First-principles data

- Al5P2As2Sb (R3m): PBEsol mass density 3.372 g cm⁻³, mean nearest-neighbor separation 2.432 Å, a-axis lattice constant 4.021 Å, unit-cell edge length c 49.42 Å, mean bond length between the Al site and its 4 nearest neighbours 2.468 Å